compound  space group  case  theory  remark  result
methylated amorphous SiO2 (a model of SiOCH), with 2.8 Si-CH3 and 1.4 OH per nm²  -  reaction [C2H3O2]* + Ru(chd)(CO)3 → [C2H3O2]Ru(chd)(CO)2* + CO (Ru(chd)(CO)3 = tricarbonyl(1,3-cyclohexadiene)ruthenium) at a full inhibitor layer of acetic acid (bound by AcOH + OH* → C2H3O2* + H2O; 0.7 per nm²), 1.45 nm² cell  r²SCAN+rVV10  not checked against measurements; an unconfirmed saddle; one patch of a glass that a learned potential made; the slab may have a lower form  transition-state energy (relative to the separated reactants) 1.37 eV; activation barrier (from the adsorbed state) 1.95 eV
CH⁺ + H + 2e⁻ channel in electron ionization of gaseous CH₂  -  -  r²SCAN-D4//ωB97X-D3(BJ)  not checked against measurements  thermochemical threshold energy at 0 K 15.64 eV
an isolated pair of neutral C and Cu atoms  -  lowest electronic state found, head-on collision, by centre-of-mass energy  scalar-relativistic PBE0  not checked against measurements  distance of closest approach (at 1 eV) 1.337 Å; distance of closest approach (at 3 eV) 1.263 Å; distance of closest approach (at 10 eV) 1.114 Å; distance of closest approach (at 30 eV) 0.923 Å; distance of closest approach (at 100 eV) 0.703 Å; distance of closest approach (at 300 eV) 0.528 Å
LaF₃(0001)  -  reaction La(CH3COO)3* → La vacancy + La(CH3COO)3(g) at a top La atom (originally bonded to 9 F), in-plane supercell area: 1.33 nm2  r²SCAN+rVV10  not checked against measurements  desorption energy of the etch product 6.36 eV
ordered Hf₀.₅Zr₀.₅O₂  P-1  In substitutional on Zr (InZr), ordered phase of the alloy  r²SCAN with HSE06 band edges + a polaron self-interaction correction  a charge may not be stable; the host's gap may be too narrow; the carriers probably lie mostly on the host's atoms; this method missed its lab check  transition level above valence band (0/-1) 0.89 eV; transition level below conduction band (0/-1) 4.49 eV
TS of the silylation WF₆(g) + SiHCl₃(g) → W(SiCl₃)F₅(g) + HF(g)  -  singlet-state reaction  ωB97X-D3(BJ)  -  W-F distance (breaking bond) 2.12 Å; W-F Mayer bond order (breaking bond) 0.53; H-Si distance (breaking bond) 1.81 Å; H-Si Mayer bond order (breaking bond) 0.30; W-Si distance (forming bond) 2.85 Å; W-Si Mayer bond order (forming bond) 0.55
beta-Si₃N₄  P6₃/m  B substitutional on Si next to a missing N atom (BSi–VN), charge 0, Cs symmetry, local vibrational mode: the only one, mainly a stretch of N-B  RPBE at r²SCAN's lattice  may lie within the host's longitudinal optical band  harmonic wavenumber 1176 cm-1
a C dangling bond (backed by three Si) near the interface of SiO2 on the polar faces of 4H-SiC (model 3)  -  0.7 Å into the 4H-SiC from interface 2, the C face, (000-1), of 4H-SiC against SiO2, total charge 0, reaction: C• + H2 → C-H + H  r²SCAN+rVV10  one path at one site in one model; the same calculation in HSE06 missed its lab check  forward barrier 0.29 eV; reverse barrier 0.18 eV; reaction energy (final less initial state) 0.12 eV
CH2CH adsorbed on Hf/N-terminated HfN(100)  -  -  optB88-vdW//rev-vdW-DF2  the same calculation in rev-vdW-DF2 missed its lab check; the program warned about an electronic state  formation energy (against CH4(g) and H2(g)) 1.84 eV
Ni₂ScAl  Fm-3m  -  TASK  not checked against measurements  Fermi surface area summed over both spins 34.0 Å⁻²; mean Fermi velocity 5.78 ×10⁵ m/s; density of states at the Fermi level 0.499 states/(eV atom)
a-In–Ga–Zn–O with cation ratio In:Ga:Zn = 4:1:1  -  In atom (neighbours O at 2.09, 2.10, 2.16, 2.17 and 2.18 Å; nearest metal Zn at 2.94 Å; 3.63 Å from the defect) at interstitial H (charge 0; as H on metal; nearest metals Zn at 1.7 Å, In at 2.5 Å, In at 2.7 Å, Zn at 2.9 Å and In at 3.1 Å)  r²SCAN  a learned potential made the glass; the structure isn't a minimum in HSE06; this form is never the stable one in HSE06  net s spin on the atom (in its PAW sphere) -0.001 electrons; net p spin on the atom (in its PAW sphere) -0.001 electrons; net d spin on the atom (in its PAW sphere) 0.000 electrons
zinc-blende AlAs  -  Ba substitutional on Al (BaAl), using elemental reference phases for the atomic chemical potentials  HSE  not checked against measurements  formation energy with Fermi level in mid gap 2.02 eV; most stable charge with Fermi level in mid gap 0.00 e; formation energy with Fermi level at valence band top (charge 0) 2.02 eV; formation energy with Fermi level at valence band top (charge -1) 3.18 eV
HI adsorbed on Ir(111)  -  -  rev-vdW-DF2  this method missed its lab check; some starts fell apart, so it may be short-lived  adsorption energy (negative if bound) -0.71 eV
glassy Al₂SiO₅  -  reaction Al-O + HF → Al-F + H-O of one molecule with one Al-O bond, at a typical 1.75 Å bond making Al–O–Al angles of 93° and 146°, target Al bonded to 4 O, leaving O to 3 Al  PBE0-D3(BJ) on r²SCAN+rVV10 geometries  a learned potential made the glass; a higher saddle may lie on the way  theoretical gap of the cell at Γ (at the transition state) 6.49 eV
bare NiAl(110)  -  surface Al atom (bonded to 6 Ni and 2 Al, and to N of the adsorbate; 0.2 Å above the adsorbate-free surface's top heavy atom; one of 2 alike) beside reacted SiH(NMe2)3 (split into C6H18N3Si (on Al and Ni) and H (on Ni)), coverage 1.08 per nm²  r²SCAN ΔSCF on r²SCAN+rVV10 geometries  its lab check passed, but had no case like this; other products may be lower  core-level Al 2p3/2 binding-energy shift (relative to the substrate's own line) 0.43 eV; initial-state part of the Al 2p3/2 shift (relative to the substrate's own line) 0.53 eV; final-state (screening) part of the Al 2p3/2 shift (relative to the substrate's own line) -0.10 eV
gaseous Mo(CO)3(CNMe)⁻  -  doublet, anion of: tricarbonyl(methyl isocyanide)molybdenum  ωB97X-D3(BJ)  -  highest Hirshfeld spin population on one carbonyl ligand 0.21; Hirshfeld spin population on the methyl isocyanide ligand 0.46
otherwise H-covered Ge(110)  -  reaction CH3* + H* → CH4(g) (recombinative desorption) at two bonded surface atoms (Ge-CH3 and Sn-H), 1.36 nm² cell  r²SCAN+rVV10  not checked against measurements; the surface rearranged as it relaxed  reaction energy (to the separated products) 0.56 eV; reaction energy (to the adsorbed products, before desorption) 0.41 eV; desorption energy of the gaseous product 0.15 eV
reaction in which HF₂⁻ cleaves the Nb–N bond of NbO(OH)₂-NHNbO(OH)₂, a model fragment of an oxidised niobium nitride surface, in an aqueous medium  -  extra explicit waters: 3, etchant: 1 M, path: new group binds to the metal first  PBE0-D3(BJ)/SMD//B3LYP-D4  this method missed its lab check; no saddle was found, so a constrained structure stands in for it; includes the metal's uptake of water; the metal may hold too few waters; forms with a further bridge, which can be much lower, were left out  Gibbs energy of the third transition state relative to the separated reactants (Nb-N breaks, 25 °C) -71.8 kJ/mol
electron-attachment-induced dissociation of gaseous LiH into Li⁻ and a neutral hydrogen atom  -  -  CCSD(T)//ωB97X-D3(BJ)  not checked against measurements  thermochemical threshold energy at 0 K 1.78 eV
Ge(100)-(2×1), with one H on each dimer atom  -  reaction Ge-H* + SnCl4 → Ge-Cl* + SnHCl3, 1.28 nm² cell, gas at 10 Pa  transition-state theory on optB88-vdW//r²SCAN+rVV10  r2SCAN+rVV10 missed its lab check on sticking probabilities  log10 of the net rate per site in s⁻¹, ignoring competing reactions (150 °C) -2.5; log10 of the net rate per site in s⁻¹, ignoring competing reactions (250 °C) -2.0; log10 of the net rate per site in s⁻¹, ignoring competing reactions (350 °C) -1.6; log10 of the net rate per site in s⁻¹, ignoring competing reactions (450 °C) -1.3
gaseous TaO(OH)2  -  name: dihydroxooxotantalum  B2GP-PLYP-D3(BJ)//ωB97X-D3(BJ)  not checked against measurements  vertical ionization energy 8.18 eV; adiabatic ionization energy 7.69 eV; vertical electron affinity 1.03 eV; adiabatic electron affinity 1.16 eV; anion vertical detachment energy 1.26 eV
O interstitial in amorphous In-Ga-Zn-O (In:Ga:Zn = 5:1:6)  -  at a site where it rests at charge 0 as a peroxide ion, with O bonded to Zn at 2.15 Å, In at 2.26 Å, Zn at 2.45 Å, and O bonded to Zn at 2.01 Å, In at 2.23 Å, Ga at 2.32 Å, Fermi level at the conduction band minimum, against ½O2  HSE06 (relaxed in HSE06)  a learned potential made the glass; not checked against measurements, and a related check on crystals missed; one site in one model; includes a lasting rearrangement of the glass  formation energy (charge -1) 0.90 eV
Co(CH₃CH(CH₂)NC(CH₃)NCH(CH₃)CH₃) adsorbed on Co/Si-terminated CoSi(100)  -  -  r²SCAN+rVV10//rev-vdW-DF2  the same calculation in rev-vdW-DF2 missed its lab check; the energy of spin polarization is rev-vdW-DF2's; the slab's lower magnetic state isn't used  formation energy (against Co(s), CH4(g), NH3(g) and H2(g)) 6.60 eV
amorphous SiOC (9 at.% C, no H, modeled as Si₄₂C₁₀O₆₄)  -  one NH3 molecule, static structure, most stable location in one simulation box, center-to-nearest-atom distance in undisturbed glass: 2.19 Å, shortest contact: N···Si 1.98 Å  r²SCAN+rVV10  the glass is a bond-switching model; for the intact gas, which may also react with the glass  harmonic wavenumber of the guest with the glass held still (7th highest mode) 840 cm-1; harmonic wavenumber of the guest with the glass held still (8th highest mode) 760 cm-1; harmonic wavenumber of the guest with the glass held still (9th highest mode) 390 cm-1; harmonic wavenumber of the guest with the glass held still (10th highest mode) 300 cm-1; harmonic wavenumber of the guest with the glass held still (11th highest mode) 190 cm-1; harmonic wavenumber of the guest with the glass held still (12th highest mode) 140 cm-1